DFT results

Task: estimate the hybrid DFT (HSE06) result for a (1 1 0) slab of Ni₃Pd₂PtFe₄ [P4mm] (3.7 Å film) (remark: doubtful: it includes the strain energy of another functional's geometry).
Answer: surface energy γ 1.8 J m⁻²